DFT results

DD-PBE0 on HSE06 geometries gives interstitial F next to interstitial F in alpha-quartz SiO2 [P3221] (charge -1, spin 1/2, about C1 symmetry, nucleus: Si with 4 O at 1.60 to 1.63 Å, 3.44 Å from the atom with the most spin) (remark: this charge is never the stable one; HSE06, which gave the structure, may spread the hole too far; the isotropic part lacks core polarization) a Fermi-contact hyperfine coupling a for silicon-29 of 12.8 MHz and a ²⁹Si anisotropic HFCC A_aniso (A∥ = A_iso + 2A_aniso) of -0.88 MHz.
harmonic transition-state theory on RPBE//rev-vdW-DF2 gives dissociation of adsorbed AlH₂(N(CH₃)₃) into adsorbed AlH(N(CH₃)₃) and an adsorbed H atom on the Al/Rh-terminated (110) surface of RhAl a log10 kf(200 °C) in s⁻¹ of 12.7, a log10 kf(300 °C) in s⁻¹ of 12.8, a log10 kf(400 °C) in s⁻¹ of 12.9 and a log10 kb (s⁻¹ per site, unit coverages) at 300 °C of 11.7.
harmonic transition-state theory on RPBE//rev-vdW-DF2 gives dissociation of adsorbed SiHN(CH₃)₂ into SiN(CH₃)₂* and H* on Si-terminated CoSi₂(111) a log10 kf(200 °C) in s⁻¹ of 5.8, a log10 kf(300 °C) in s⁻¹ of 7.2, a log10 kf(400 °C) in s⁻¹ of 8.1 and a log10 kb (s⁻¹ per site, unit coverages) at 300 °C of 2.4.
HSE06 hybrid DFT predicts that interstitial Si in alpha-quartz GeO2 [P3121] (remark: a lower state may be missing; the host's gap may be too narrow; the guest may have taken a host atom's site; this method missed its lab check) has a (4+/2+) thermodynamic transition level above the valence band edge of 1.69 eV and a (4+/2+) thermodynamic transition level below the conduction band edge of 4.16 eV.
LC-ωPBE-D3(BJ)/SMD//B3LYP-D4 gives Si-O bond breaking by HF + H₃O⁺ (aqueous, SiO_xN_y cluster model Si(OSiH₃)₂(NH₂)-OSiH₃) (3 further explicit waters, etchant at 1 mol/L, its parts already together, associative path) (remark: this method missed its lab check; the change with temperature is unreliable; probably overstates the barrier, as another protonated group would leave first) a log10(k_Eyring/s⁻¹) per bond at 80 °C with 1 mol/L pre-associated etchant of 6.8.
RPBE//rev-vdW-DF2 predicts that adsorbed layer of Br atoms on Si-terminated TaSi₂(101̄2) (1.53 nm² cell) (remark: not checked against measurements; the surface itself rearranges; at best metastable in rev-vdW-DF2; may be far too high, as forms that rebuild the surface were set aside) has a mean energy of formation per adsorbate from Br₂(g) at 11.8 per nm² of -0.49 eV.
ωB97M-V//ωB97X-D3(BJ) gives gaseous Zr(OMe)3 (name: trimethoxozirconium) (remark: not checked against measurements) an ionization energy without geometry relaxation of 6.08 eV, an AIE of 5.87 eV, a vertical EA of 0.17 eV, an AEA of 0.25 eV and a VDE (anion) of 0.25 eV.
HSE06 hybrid DFT predicts that Sb-doped wurtzite GaN with Sb on 25% of cation sites (stress-free, one quasi-random Ga36Sb12N48 cell, single domain) (remark: not checked against measurements) has an e31 of 0.27 C/m², an e15 of -0.41 C/m² and an e31,f of 0.35 C/m².
r²SCAN+rVV10 gives Al-doped Pca21 Hf₀.₅Zr₀.₅O₂ (Al_Hf + V_O pair at a head-to-tail 90° DW, wall plane (011)) (a twin that exchanges b and c, by the operation (a,c,b), cations ordered in planes that alternate along a, charge +1, defect at (0, 0, 0) and (0.25, -0.25, -0.25) of the non-polar parent's cell, 3-fold O site, one defect per 75 Å² of wall, wall moving with oxygen staying in its cation tetrahedron) (remark: not checked against measurements) an energy barrier for moving the defect-free domain wall over the same wall area of 0.067 eV.
DFT (PBEsol) gives the band of the C-C stretch of CH bonded to two C and Hf (mixed with the bend of CH bonded to two C and Hf; C-C stretch of CH3 bonded to C; the 3rd highest in wavenumber of 3 such; one mode per cell) at the reacting site after the step N-H* + Hf(MeCp)2Me(OMe) → N-Hf(MeCp)2(OMe)* + CH4 on β-Si3N4(0001) with 6.0 NH2 and 6.0 NH per nm² (1.5 nm² cell) (remark: not checked against measurements; the product may have lower forms) an infrared band strength per cell for out-of-plane polarisation of 0.2 km/mol.
r²SCAN-D4//PBE0-D3(BJ) predicts that the gas-phase reaction IrI3 + H2 → IrHI2 + HI (remark: not checked against measurements; a ground state's spin is unsure) has a ΔrH(298 K) of 33.7 kJ/mol.
rev-vdW-DF2 predicts that Sc(CH3NC(CH3)NCH2)Cp2 adsorbed on Al/Sc-terminated Al3Sc(111) (remark: this method missed its lab check; some starts fell apart, so it may be short-lived) has an E_form using solid Sc and CH₄, NH₃ and H₂ gases as references of 11.50 eV.
r²SCAN ΔSCF on HSE06 geometries predicts that the mean line of the regular Ga atoms inside the GaN in a stack of pseudomorphic Al0.5Ga0.5N on GaN(0001) (remark: one small model of the interface; the alloy is an ordered stand-in) has a Ga 2p binding energy relative to gas-phase GaCl₃ (solid referenced to the GaN valence band maximum, gas to the vacuum level) of -10.55 eV.
HSE06 on r²SCAN geometries predicts that Sb_Si at the 60° perfect dislocation in elemental silicon (Si) [Fd3̄m] (Burgers vector 1/2⟨110⟩, line along ⟨110⟩, glide plane (111), core structure: glide set, with a 5/7 ring and its core atoms paired along the line, one defect per 15.4 Å of line) (remark: not checked against measurements) has an equilibrium charge state q at the dislocation core for EF = E_VBM + Eg/2 of 1 e and a most stable charge state in the bulk with the Fermi level at mid-gap of 1 e.
LC-ωPBE-D3(BJ)/SMD//B3LYP-D4 gives the aqueous cleavage of the Si-Br bond of Si(SiH3)3-Br (a cluster model of silicon after a halogen's etch) by water (helped by HF) (3 further explicit waters, etchant at 1 mol/L, associative path) (remark: this method missed its lab check; in ωB97M-V/SMD it lies below a neighboring minimum, so is no barrier from that side) a Gibbs free energy ΔG at 25 °C of the second transition state, involving cleavage of the Si–Br bond and 2 hydrogen transfers, referenced to infinitely separated reactants of 23.8 kJ/mol.
r²SCAN with spin–orbit coupling predicts that Lu₂ReC₂ [Pnma] (r2SCAN structure, axes b < a < c) has a G/A (ballistic) across (111) of 0.302 ×10¹⁵ S/m².
r²SCAN+rVV10//rev-vdW-DF2 gives Ni/Si-terminated NiSi(111): SiCl₃OC(CH₃)(CHC(CH₃)(O))* -> acac* + SiCl₃* (acac: acetylacetonate) (remark: the same calculation in rev-vdW-DF2 missed its lab check; a lower, chelated state may have been missed; only an estimate, as no saddle converged) an ETS − EIS, with the adsorbed reactant as initial state of 1.22 eV.
r²SCAN + transition-state theory with r²SCAN vibrations predicts that the Al vacancy on Ca-terminated C15 Al2Ca(100) (ideal cut, lowest-energy termination) (remark: this method missed its lab check on pure metals' adatoms; its lowest form is Ca vacancy plus Ca on Al's site; uses lower magnetic states in which it wasn't relaxed; this ideal face wouldn't be stable in equilibrium) has a log10 of the defect diffusion coefficient in cm²/s at 300 °C along the faster of two orthogonal surface directions of -8.7, a log10 of the surface mass-transport diffusivity δD (cm³/s) at 100 °C along the faster of two perpendicular surface axes of the stoichiometric crystal of -25.2, a log10 of the surface mass-transport diffusivity δD (cm³/s) at 300 °C along the faster of two perpendicular surface axes of the stoichiometric crystal of -19.4 and a log10 of the surface mass-transport diffusivity δD (cm³/s) at 400 °C along the faster of two perpendicular surface axes of the stoichiometric crystal of -17.8.
HSE06 on r²SCAN geometries gives a Zn atom (bonded to 4 O; to 5 O without the defect; 2.31 Å from the defect) at an O vacancy holding two H (charge +2; as one H on metal and a hydroxyl; the missing O was bonded to 1 In, 1 Ga and 2 Zn; nearest metals Ga at 1.7 Å, Zn at 2.1 Å, Zn at 2.3 Å, In at 2.8 Å and Ga at 3.5 Å) in non-crystalline In–Ga–Zn oxide with [In]:[Ga]:[Zn] = 1:3:2 (remark: such values missed their lab check; a learned potential made the glass) a ⁶⁷Zn quadrupolar coupling constant C_Q of 26.7 MHz.
PBE0-D3(BJ)//ωB97X-D3(BJ) gives the gas-phase dissociative electron attachment e⁻ + TeCl(OiPr) → TeCl + OiPr⁻ (remark: not checked against measurements) a thermodynamic threshold (T = 0 K) of 0.56 eV.
PBE0-D3(BJ)//ωB97X-D3(BJ) predicts that gaseous NiCl2 (name: nickel dichloride) (remark: not checked against measurements) has an ionization energy without geometry relaxation of 11.06 eV, a vertical EA of 2.79 eV, an AEA of 2.83 eV and a VDE (anion) of 2.97 eV.
HSE06 ΔSCF on r²SCAN geometries predicts that the metal atom (of those within 4 Å) whose 1s level changes most at interstitial H (charge +1) in reduced-density amorphous InGaZnO₄ (ρ = 4.75 g cm⁻³) (remark: not checked against measurements; a learned potential made the glass; without the cell's charged background, about 0.2 eV higher per unit of positive charge; some sites include a lasting rearrangement of the glass) has a mean In 3d core-level binding-energy shift over the 7 sites bonded to 5 O (relative to the In mean in the defect-free film) of 0.39 eV and a mean In 3d core-level binding-energy shift over the 3 sites bonded to 6 O (relative to the In mean in the defect-free film) of 0.36 eV.
HISS + transition-state theory with a kT/h prefactor gives a threefold-coordinated Si with a dangling bond and three Si neighbours near the interface of SiO₂ with Si₀.₇₅Ge₀.₂₅(001) pseudomorphically strained to Si (0.8 Å into the Si0.75Ge0.25 from interface 2, total charge +1, reaction: Si-H + H in a bond of the channel → bare Si + H2) (remark: one path at one site in one model; the H2 is bound to the site; the reactants have a lower arrangement; the same calculation in HSE06 missed its lab check) a log₁₀ of the forward reaction rate (s⁻¹) including zero-point energy at 125 °C of 1.1 and a log₁₀ of the forward reaction rate (s⁻¹) including zero-point energy at 400 °C of 6.2.
r²SCAN-D4//ωB97X-D3(BJ) gives the gas-phase dissociative ionization e⁻ + i-C3F7OCH3 → i-C3F7 + OCH3⁺ (rearranged) + 2 e⁻ (parent molecule: heptafluoroisopropyl methyl ether) a thermodynamic threshold (T = 0 K) of 11.00 eV.
DFT (PBEsol) gives C at the asymmetric 33.6° grain boundary (-2 -13 5)/(-3 -3 2) (Σ33) in bcc Mo (lowest arrangement found, 1.43 solute atoms per nm²) (remark: not checked against measurements) an E_seg relative to the most stable site in bulk Mo, averaged per solute atom (negative if bound) of -2.41 eV.
B2GP-PLYP-D3(BJ)//ωB97X-D3(BJ) gives gaseous Pd(PF3) (name: (trifluorophosphine)palladium) (remark: not checked against measurements) an ionization energy without geometry relaxation of 9.02 eV, an AIE of 8.67 eV, a vertical EA of 0.61 eV, an AEA of 0.73 eV and a VDE (anion) of 0.81 eV.
ωB97M(2)//PBE0-D3(BJ) predicts that the gas-phase reaction Al(dmap)(CH3)2 → Al(CH3)2 + dmap (dmap: 1-dimethylamino-2-propoxide) (remark: not checked against measurements) has a heat of reaction, ΔH, at 298 K of 584.0 kJ/mol.
RPBE//rev-vdW-DF2 gives CH₃CC on CsCl-type RuSi(110) terminated by both Ru and Si (remark: the same calculation in rev-vdW-DF2 missed its lab check) a reaction energy of formation from gaseous CH₄ and gaseous H₂ of 4.54 eV.
HISS gives a near-interface Si DB (three Si back bonds) with extra H in Al₂O₃/Si(001) (0.9 Å into the Si from interface 1, the upper (001) face of Si against Al2O3) (remark: one site in one model; shallow levels aren't counted; a lower structure may be missing) a charge state of lowest formation energy over the whole Si band gap of 0.00 e.
ωB97M-V/SMD//B3LYP-D4 gives the reaction Si(SiH₃)₂(OH)-SiH₃ + HF₂⁻ (Si-Si cleavage, aqueous, Si cluster model) (1 further explicit water, etchant at 1 mol/L, associative path) (remark: this method missed its lab check; with so few waters the separated reactants lie too high, so the etchant seems too reactive) an electronic energy change on forming the reactant complex from the isolated reactants of -36.8 kJ/mol, an electronic energy ΔE of the first TS (formation of the silicon-fluorine bond) with the isolated reactants as zero of -9.9 kJ/mol, a ΔE_elec of the first intermediate (adduct) vs. separated reactants of -24.2 kJ/mol, an Eel(INT2, bond cleaved, new group on the center) − Eel(separated reactants) of 17.6 kJ/mol, an electronic energy of the hydrogen-transfer transition state (TS3) referenced to the infinitely separated reactants of 20.1 kJ/mol and an electronic energy of the exit-channel complex relative to the separated-reactant asymptote of -155.0 kJ/mol.
ωB97M-V//ωB97X-D3(BJ) predicts that dissociative electron ionisation of an isolated MoO₂FCl molecule into MoO₂Cl⁺, atomic fluorine and 2 outgoing electrons (remark: not checked against measurements) has a thermodynamic threshold (T = 0 K) of 14.91 eV.
scalar-relativistic r²SCAN gives a pair of neutral Ni and Re atoms in vacuum (lowest electronic state found, spin-unrestricted) a ⟨S²⟩ at 1.4 Å of 8.78, a ⟨S²⟩ at 1.5 Å of 8.78, a ⟨S²⟩ at 1.6 Å of 8.78, a ⟨S²⟩ at 1.8 Å of 8.79 and a ⟨S²⟩ at 2 Å of 8.81.